First-principles data

Task: estimate the PBEsol result for the lutetium rhodium hydride LuRhH6 (No. 166).
Answer: Debye temperature ΘD from the average sound velocity 429.4 K